Computed values

Compound & Space group & System & experiment & Method & Remark & Result \\
\hline
ZnS & P3m1 & - & ZnS (β (cubic)): band gap 3.6 eV (direct) & r2SCAN+D3(BJ)-ATM & - & calculated bandgap energy 2.8 eV \\
Mo3B4 & Immm & same cell size and shape as Ta3B4 & - & PBEsol+DMFT & - & highest long-lived on-site d-electron moment in the paramagnetic (PM) phase 0.139 μ_B; largest instantaneous d-shell moment m_inst 1.742 μ_B; quasiparticle mass renormalisation 1.105 \\
LiAgPbSnS2Se2 & P1 & - & - & WC & doubtful: it includes the strain energy of another functional's geometry & mixing enthalpy with respect to C2 Li2PbSnS2Se2 and C2 Ag2PbSnS2Se2 8.379 meV per atom \\
Co2GaAl & P4/mmm & - & - & DFT-r2SCAN & - & lattice parameter a 2.837 Å; c-axis length 5.654 Å; calculated density 7.832 g/cc; mean nearest-neighbour (NN) spacing 2.454 Å \\
AuInSn2 & P4mm & - & - & MACE-MPA-0 (machine-learned potential) & without LO-TO splitting & maximum zone-center phonon frequency (no LO-TO splitting) 98 cm-1 \\
Ta5W2 & R-3m & - & - & DFT-PBEsol & - & K_0 236 GPa \\
WRu3O8 & Immm & - & - & DFT-r2SCAN & - & calculated bandgap energy 0.0 eV \\
LaGe2NbO8 & I-4 & - & - & DFT-HSE06 & - & calculated E_g (direct) 4.397 eV; hole effective mass m_h* harmonically averaged over directions 1.358 m0 \\
MnFeNi4Cu2N2 & I4/mmm & - & - & DFT-HSE06 & not the ground state; doubtful & V/N 11 Å3/atom \\
La2O2Se & I4/mmm & -1% (001) biaxial strain & - & DFT-HSE06 & - & calculated E_g (direct) 3.596 eV \\
CaAgSbO4 & I-4 & - & - & vdW-DF-cx & doubtful: it relaxed to a cell whose proportions differ from the given one's by over 8% & calculated bandgap energy 0.7 eV \\
HfZr2Se3Te3 & P3m1 & external pressure of 4.5 GPa & - & MS-PBEl & - & average DOS within approximately ±0.2 eV of the Fermi level 0.260 states/eV per atom \\